| Crystal | System | Theory | Remark | Result |
|---|---|---|---|---|
| gaseous BMe2(OSiH3) | name: dimethyl(siloxy)borane | PBE0-D3(BJ)//ωB97X-D3(BJ) | not checked against measurements | vertical ionization energy 10.06 eV; adiabatic ionization energy 9.26 eV |
| gaseous MoOF4 | name: tetrafluorooxomolybdenum | PBE0-D3(BJ)//ωB97X-D3(BJ) | not checked against measurements | vertical ionization energy 14.12 eV; adiabatic ionization energy 13.19 eV; vertical electron affinity 2.81 eV; adiabatic electron affinity 3.34 eV; anion vertical detachment energy 3.84 eV |
| gaseous Mo(CO)5(OH2) | name: aquapentacarbonylmolybdenum | r²SCAN-D4//ωB97X-D3(BJ) | not checked against measurements | vertical ionization energy 8.03 eV; adiabatic ionization energy 7.77 eV; vertical electron affinity 1.07 eV; adiabatic electron affinity (the anion is in loosely held pieces) 1.60 eV; anion vertical detachment energy (the anion is in loosely held pieces) 2.57 eV |
| gaseous Te(OH)(OEt) | name: ethoxo(hydroxo)tellurium | ωB97M-V//ωB97X-D3(BJ) | not checked against measurements | vertical ionization energy 8.37 eV; adiabatic ionization energy 8.02 eV; adiabatic electron affinity 1.09 eV; anion vertical detachment energy 2.75 eV |
| gaseous CoF2(OH) | name: difluoro(hydroxo)cobalt | PBE0-D3(BJ)//ωB97X-D3(BJ) | not checked against measurements | vertical ionization energy 11.79 eV; vertical electron affinity 2.67 eV; adiabatic electron affinity 3.12 eV; anion vertical detachment energy 3.69 eV |
| gaseous BrF5 | name: bromine pentafluoride | CCSD(T)//ωB97X-D3(BJ) | not checked against measurements | vertical ionization energy 13.60 eV; adiabatic ionization energy 13.04 eV; vertical electron affinity 1.24 eV; adiabatic electron affinity 3.48 eV; anion vertical detachment energy 5.29 eV |
| gaseous MoCl4(PMe3) | name: tetrachloro(trimethylphosphine)molybdenum | r²SCAN-D4//ωB97X-D3(BJ) | not checked against measurements | vertical ionization energy 7.83 eV; adiabatic ionization energy 7.77 eV; vertical electron affinity 1.61 eV; adiabatic electron affinity 2.49 eV; anion vertical detachment energy 2.91 eV |
| gaseous SnCl2(OH) | name: dichloro(hydroxo)tin | CCSD(T)//ωB97X-D3(BJ) | not checked against measurements | vertical ionization energy 9.40 eV; adiabatic ionization energy 8.45 eV; vertical electron affinity 3.04 eV; adiabatic electron affinity 3.86 eV; anion vertical detachment energy 4.51 eV |